amorphous In-Ga-Zn oxide (In:Ga:Zn = 2:2:1), Ga atom (bonded to 4 O; 3.50 Å from the defect) at interstitial H (charge -1; as a hydroxyl; nearest metals Zn at 2.4 Å, Zn at 2.5 Å, In at 2.8 Å, In at 2.9 Å and In at 2.9 Å)
functional: r2SCAN
remark: not checked against measurements; a learned potential made the glass; metals trap two of the electrons, and in HSE06 such forms are almost never as stable as charge +1; includes a lasting rearrangement of the glass; without the cell's charged background, about 0.2 eV higher per unit of positive charge; with the core hole its sign may differ
Ga 1s XPS binding energy shift (initial-state approximation) referenced to the mean of all Ga sites in the defect-free film: -0.12 eV
initial-state contribution to the Ga 1s binding energy shift, referenced to the same atom with no defect present: 0.07 eV

Fd-3m silicon host with boron impurities at 3.12% occupancy of the Si site (1.5×10²¹ cm⁻³), periodic array of neutral dopants, at the undoped r2SCAN lattice, no spin-orbit coupling
functional: HSE06 on r²SCAN geometries
remark: not checked against measurements
free-hole count per dopant: 1
theoretical host Eg without dopants: 1.142 eV

aluminum nitride AlN (space group P6_3mc, no. 186), ordered substitutional alloy with Sc occupying 1/2 of the Al sites, wurtzite structure, neutral AlScN2 cell of symmetry P3m1, Sc fills whole (0001) planes, in tension along [0001], other stresses relaxed
functional: PBEsol
remark: not checked against measurements; earlier instabilities weren't tested
ideal tensile strength (first maximum of the true stress): 29.9 GPa
engineering tensile strain at peak stress: 21.2 %
Δσ_ideal/σ_ideal(pure host): -27.3 %

Ta substituting for Si at the (011) twin boundary in C54 TiSi2, 3.53 solute atoms per nm², with a the shortest axis and c the longest
functional: r2SCAN
nearest-neighbour Ta–Si spacing (minimum): 2.49 Å
nearest-neighbour Ta–Ti spacing (minimum): 2.63 Å
tantalum solute charge by Bader partitioning: 0.35 e
grain boundary expansion relative to the clean boundary, measured along the boundary normal: 0.22 Å

bare (0001) surface of α-Al2O3, surface Al atom (bonded to 3 O, and to F of the adsorbate; 0.2 Å above the adsorbate-free surface's top heavy atom) beside intact adsorbed CHF3, coverage 0.73 per nm²
functional: r²SCAN ΔSCF on r²SCAN+rVV10 geometries
remark: its lab check passed, but had no case like this
Al 2p3/2 binding energy shift relative to the substrate peak: 0.35 eV
initial-state contribution to the Al 2p3/2 core-level shift relative to the substrate peak: -0.16 eV
Al 2p3/2 final-state shift vs. the substrate line: 0.51 eV

LiNbO3 (space group R3c), LiNbO3-type structure, in hydrostatic tension
functional: r2SCAN
remark: past the first instability in r2SCAN
energy change ΔE from the unstrained state at 4.5% average linear strain: 52.5 meV atom⁻¹
energy change ΔE from the unstrained state at 5% average linear strain: 62.6 meV atom⁻¹
energy change ΔE from the unstrained state at 5.5% average linear strain: 72.8 meV atom⁻¹
energy change ΔE from the unstrained state at 6% average linear strain: 83.5 meV atom⁻¹
energy change ΔE from the unstrained state at 7% average linear strain: 104.4 meV atom⁻¹
energy change ΔE from the unstrained state at 8% average linear strain: 124.9 meV atom⁻¹

monoclinic P21/c HfO2 with 3.12% anion-site N doping and 1.56% of O sites vacant for charge compensation, clamped to the polar phase's (111) plane at -2% biaxial strain, in its own lowest orientation, Hf32O61N2 cell
functional: LDA
remark: not checked against measurements; the monoclinic phase is strongly distorted
mean static relative permittivity at constant strain: 19.9
static permittivity normal to the film at fixed strain, with its long axis at about 55° to the film's normal, its twofold axis at about 55° to the film's normal and the normal within its acute angle: 20.4
average high-frequency dielectric constant ε∞: 5.07
lowest principal static dielectric constant at constant strain: 15.2
intermediate principal static κ at fixed strain: 19.9
largest principal static εr at constant strain: 24.5

In2O3 (amorphous), O atom (bonded to 3 In; to 4 In without the defect; 1.56 Å from the defect) at interstitial H (charge -1; as a hydroxyl; nearest metals In at 2.4 Å, In at 2.5 Å, In at 2.6 Å, In at 2.8 Å and In at 3.1 Å)
functional: LAK on r²SCAN geometries
remark: such values missed their lab check; a learned potential made the glass; the structure isn't a minimum in HSE06; metals trap two of the electrons, and in HSE06 such forms are almost never as stable as charge +1; includes a lasting rearrangement of the glass
C_Q(¹⁷O): 2.69 MHz

monoclinic HfO2, B replacing Hf, charge -1, atom: Hf with 7 O at 2.00 to 2.30 Å and 1 B at 2.55 Å, 2.6 Å from the defect
functional: PBEsol ΔSCF on r²SCAN geometries
remark: such values missed their lab check, which had only other elements; the frozen core may make Hf's shifts 10 to 20% too large
Hf 4f core-level shift relative to the perfect crystal: 0.05 eV

a-InGaZnO (In:Ga:Zn = 1:3:2), O atom (bonded to 1 In and 3 Zn at 2.02 to 2.04 Å), defect-free, quenched sample 7
functional: HSE06 on r²SCAN geometries
remark: such values missed their lab check; a learned potential made the glass
C_Q(¹⁷O): -2.54 MHz

aqueous conversion of [NbOCl2(OH)(H2O)2] (distorted octahedral, singlet) to [NbOCl2(OH)(H2O)] (square pyramidal, singlet), balanced by liquid water
functional: r²SCAN-D4/SMD//B3LYP-D4 with no outer waters
remark: not checked against measurements
standard free energy change ΔG° at 25 °C: 19.8 kJ/mol

Pt/a-Al2O3/Pt junction with (111)-oriented electrodes, Al atom (bonded to 4 O at 1.75 to 1.81 Å; 5.4 Å into the amorphous Al2O3 from the electrode's outer plane) in a stack
functional: LAK ΔSCF on r²SCAN geometries
remark: atoms' shifts narrowly missed their lab check; one small model of the interface; the oxide's binding energies are probably too high
binding energy of the aluminum 2p core level from the Fermi energy, calibrated using one experimental line: 74.48 eV

α-quartz SiO2 (space group P3221), As on Si's site next to B on Si's site, in its lowest form at each charge
functional: HSE06
remark: not checked against measurements
change in defect formation energy at -1.5% volumetric strain under hydrostatic deformation, charge state 0: -41 meV
change in defect formation energy at +1.5% volumetric strain under hydrostatic deformation, charge state 0: 41 meV
change in defect formation energy at +2% biaxial strain in the (001) plane for charge state 0: 106 meV
E_form(ε = -1%) − E_form(ε = 0), uniaxial σ ∥ [100], q = 0, lowest-energy orientation: -44 meV
E_form(ε = +1%) − E_form(ε = 0), uniaxial σ ∥ [100], q = 0, lowest-energy orientation: 11 meV

isolated neutral Xe–Cs atom pair, lowest electronic state found, spin-unrestricted
functional: scalar-relativistic MP2
remark: unlike r2SCAN's
N↑ − N↓ at 1.6 Å separation: 1

one Mo atom on defect-free freestanding single-layer InSe
functional: HSE06+rVV10 on r²SCAN+rVV10 geometries
remark: not checked against measurements; the top is a crossing of two electronic states; the highest hop lies on one face, not in the crossing; assumes that the spin changes freely
penetration barrier through the sheet from the most stable site: 1.84 eV

the gas-phase dissociative ionization e⁻ + TaCl5(NMe3) → TaCl4(NMe3) + Cl⁺ + 2 e⁻
functional: PBE0-D3(BJ)//ωB97X-D3(BJ)
remark: not checked against measurements
thermochemical threshold Eth(0 K): 16.46 eV

gas-phase reaction NiCl2 + N2H4 → Ni(NH2NH)Cl + HCl
functional: PW6B95-D3(BJ)//ωB97X-D3(BJ)
remark: the same calculation in ωB97M-V missed its lab check on transition metals' reaction enthalpies; a ground state's spin is unsure
ΔH_rxn at 298 K: 48.5 kJ/mol

single Bi atom on defective monolayer h-BN (free-standing, single B vacancy)
functional: HSE06+rVV10 on r²SCAN+rVV10 geometries
remark: the same calculation in r2SCAN+rVV10 missed its lab check
binding energy at the most stable site, relative to the free atom (positive = bound): 7.62 eV
most favourable site energy, adatom on the perfect sheet taken as zero: -7.44 eV

isolated neutral H–Sr atom pair, lowest electronic state found, head-on collision, by centre-of-mass energy
functional: scalar-relativistic LDA
remark: not checked against measurements
closest-approach distance at 1 eV: 1.405 Å
closest-approach distance at 3 eV: 1.273 Å
closest-approach distance at 10 eV: 1.029 Å
closest-approach distance at 30 eV: 0.768 Å
closest-approach distance at 100 eV: 0.515 Å
closest-approach distance at 300 eV: 0.3201 Å

HfO2 (polar orthorhombic Pca2₁) doped with Ca on 3.12% of the cation sublattice and charge-balanced by vacancies on 1.56% of O sites, clamped to the polar phase's (111) plane at +2% biaxial strain, in its own lowest orientation, one quasi-random Hf31CaO63 cell
functional: PBEsol
remark: not checked against measurements
energy relative to the polar orthorhombic Pca2_1 film: 0.0 meV per formula unit

antipolar o-Hf0.5Zr0.5O2 (Pbca) with 6.25% Sc cation substitution compensated by 1.56% vacancies on the O sublattice, clamped to the polar phase's (111) plane at -2% biaxial strain, in its own lowest orientation, one quasi-random Hf15Zr15Sc2O63 cell
functional: r²SCAN+rVV10
remark: not checked against measurements
theoretical band gap Eg (counting any defect levels): 3.90 eV

reaction Ti(cyclo[CCHCHCHCH])(Cp)* → Ti(Cp)* + cyclo[CCHCHCHCH]* on Si-terminated TiSi(210) (axes b < c < a)
functional: r²SCAN+rVV10//rev-vdW-DF2
remark: this method puts whole depositions too far uphill
reaction energy for separately adsorbed reactants and products: 0.04 eV

non-crystalline In-Ga oxide of metal composition In:Ga = 3:1, O atom (bonded to 2 In and 1 Ga at 1.84 to 2.16 Å), defect-free, quenched sample 3
functional: LAK on r²SCAN geometries
remark: such values missed their lab check; a learned potential made the glass
C_Q(¹⁷O): 4.89 MHz

S adsorbed on clean Ru(0001), coverage 5.3 nm⁻², reaction H2S(g) → S(surface) + H2(g), 0.76 nm² cell
functional: rev-vdW-DF2//r²SCAN+rVV10
remark: r2SCAN+rVV10 missed its lab check
avg. reaction energy, zero to current coverage: -2.55 eV

Cu in place of one Si atom in the top plane of the Ru/Si-terminated CsCl-type RuSi(110) surface
functional: rev-vdW-DF2
remark: this method missed its lab check on pure metals
E_sub (Cu replacing Si, solid Cu and Si as references): 1.42 eV
segregation energy ΔE_seg referenced to a like site 4.2 Å beneath the surface (negative values favour this site): 0.01 eV

gaseous CoOCl2, name: dichlorooxocobalt
functional: r²SCAN-D4//ωB97X-D3(BJ)
remark: the doublet is spin-contaminated, so the true gap may differ much
E_elec(S = 1/2) − E_elec(S = 3/2): 0.75 eV

amorphous InGaZnO4 (cooled at 3 K/ps), In atom (bonded to 6 O; to 5 O without the defect; 3.53 Å from the defect) at an O vacancy holding one H (charge +1; as H on metal; the missing O was bonded to 2 In, 1 Ga and 1 Zn; nearest metals In at 2.1 Å, Zn at 2.2 Å, Ga at 2.2 Å, In at 2.8 Å and Ga at 3.3 Å)
functional: LAK on r²SCAN geometries
remark: such values missed their lab check, which had only other elements; a learned potential made the glass; includes a lasting rearrangement of the glass
QCC C_Q for In-115: 349 MHz

zinc-blende InP (space group F-43m), interstitial Pd
functional: r²SCAN+rVV10
r_min(Pd–P), charge state q = +1: 2.40 Å

iPrOH adsorbed on bare Cu2O(111), coverage 0.81 per nm², intact
functional: r²SCAN+rVV10
min. d(O–Cu), adsorbate O to surface Cu: 1.91 Å
shortest hydrogen bond (O-H···O), adsorbate H to acceptor: 1.88 Å
largest change in carbon-oxygen bond length on adsorption: 0.031 Å
largest change in oxygen-hydrogen bond length on adsorption: 0.024 Å

aqueous cleavage of the Si-H bond of Si(NH2)3-H (a cluster model of hydrogen-rich nitride or polysilazane) by water, 3 further explicit waters, in pure water, associative path
functional: ωB97M-V/SMD//B3LYP-D4
remark: this method missed its lab check; the change with temperature is unreliable; probably overstates the barrier, as another protonated group would leave first
overall free-energy barrier ΔG‡ (80 °C, largest climb from the reactants or any earlier minimum, even an off-pathway one): 91.7 kJ/mol
base-10 logarithm of the per-bond Eyring rate (s⁻¹) in neat water at 80 °C: -0.7
overall free-energy barrier ΔG‡ (160 °C, largest climb from the reactants or any earlier minimum, even an off-pathway one): 95.5 kJ/mol
base-10 logarithm of the per-bond Eyring rate (s⁻¹) in neat water at 160 °C: 1.4

Ta_Co at the Σ11 (113)[1-10] symmetric tilt grain boundary in CaF2-type CoSi2, most stable site, one solute atom per 0.94 nm²
functional: r2SCAN
smallest Ta-Si spacing around the Ta solute: 2.53 Å
smallest Ta-Co spacing around the Ta solute: 2.70 Å
atoms-in-molecules (AIM) charge of the Ta solute atom: 0.91 e
Voronoi volume of the Ta solute: 15.0 Å3

gas-phase dissociative electron attachment e⁻ + MoO2(NMe2)2 → MoO(NMe2)2⁻ + O
functional: PBE0-D3(BJ)//ωB97X-D3(BJ)
remark: not checked against measurements
thermochemical threshold Eth(0 K): 5.97 eV